When the etch step (*O)3Si(OH) + HF(g) + H2O(g) → (*O)2SiF(OH) + *OH + H2O(g) (HF breaking the Si-O back bond, with H2O as the proton's relay) on amorphous SiO$_{2}$ (4.1 OH/nm²) (starting geometry around one Si atom: Si-O bonds of 1.60, 1.63, 1.64 and 1.64 Å, in a cell of 1.45 nm²) is calculated with ωB97M-V//r²SCAN+rVV10 with a CCSD(T) cluster correction (remark: not checked against measurements; a better way to the gas may need less; one patch of a glass that a learned potential made; one site of one small amorphous model; the surface is metastable, as it has a lower form), the E$_{des}$ of the gaseous product is 0.68 eV.
We ran rev-vdW-DF2//r²SCAN+rVV10 on the reaction Si-H* + InMe2(dmp) → Si-InMe(dmp)* + CH4 (ligand exchange on a hydrogen-ended surface; dmp = 3-dimethylaminopropyl) on H:Si(100)-2×1 with both atoms of every dimer singly terminated (A$_{cell}$ = 1.18 nm²) (remark: not checked against measurements; includes a rearrangement after desorption) and found that its gaseous product desorption energy is -0.11 eV.
We ran HSE06-D3(BJ)//r²SCAN+rVV10 on the etch step (*N)2(*NH)Si(OH) + H2O(g) + NH3(g) → (*N)(*NH)Si(OH)2 + *NH + NH3(g) (H2O breaking the Si-N back bond (to *N), with NH3 as the proton's relay) on β-Si3N4(0001) with 6.0 NH2 and 6.0 NH per nm² (1.50 nm² cell) (remark: not checked against measurements; a better way to the gas may need less) and found that its desorption energy of the gas-phase product is 0.31 eV.